Task: estimate the HSE06 result for Sr2CuO2I [R-3m] (-2.4% biaxial strain in the (0001) plane, other dimensions held).
Answer: calculated band gap Eg 4.16 eV

Q: What does LDA give for Al4NPAs2 [P-4m2, no. 115]?
A: The mean atomic volume is 17.9 Å3/atom.

Q: What does PBEsol give for Hf3NbO8 [P-4m2, no. 115] (-2.25% biaxial strain parallel to (001))?
A: The mean atomic volume is 10.3 Å3/atom.

Q: What does AM05 give for CrNi2AuN [P4/mmm, no. 123] (remark: not the ground state)?
A: The average DOS within approximately ±0.2 eV of the Fermi level is 0.676 states/eV per atom, the spin polarisation in the vicinity of the Fermi level is 7.29 % and the largest local magnetic moment (spin contribution) is 1.723 μ_B.

Task: estimate the MS0 result for CaCuO2 [Pmmn] (remark: doubtful: it includes the strain energy of another functional's geometry).
Answer: E_f -1.71 eV atom⁻¹

Q: What does PET-MAD-S 1.6 (machine-learned potential) give for B2 HfRu [Pm-3m] (+3% uniaxial strain along [111]) (remark: without LO-TO splitting)?
A: The top zone-centre optical mode is 158 cm⁻¹.

Task: estimate the r2SCAN result for LiMgAsO4 [I-4, no. 82].
Answer: calculated Eg^dir 5.112 eV

Task: estimate the r2SCAN result for Mg2MoO4 [C2/c, no. 15].
Answer: electron band mass 1.36 m_e

Task: estimate the r2SCAN+D3(BJ) result for CGa4I6O [R3m] (at 1 GPa).
Answer: mean atomic volume 32.7 Å3/atom

Task: estimate the SevenNet-l3i5 (machine-learned potential) result for Au9In3Bi2Sb [R3, no. 146] (pressure: 2 GPa).
Answer: mean atomic volume 22.8 Å3/atom

Q: What does LDA give for Sc2Se2Te [Immm, no. 71]?
A: The calculated Eg^dir is 0.952 eV.

Task: estimate the PBEsol result for CdSiH6 [R-3, no. 148].
Answer: average DOS within approximately ±0.2 eV of the Fermi level 0.089 states/eV per atom, G_VRH 19.58 GPa, aggregate Young's modulus Y (VRH) 45.87 GPa, C11 41.60 GPa, C12 2.99 GPa and C13 16.23 GPa